## VMoC (space group P3m1, #156)
PBE results
density of states within about 0.2 eV of the Fermi level: 0.476 states/eV per atom
mean Fermi velocity: 4.696 10⁵ m/s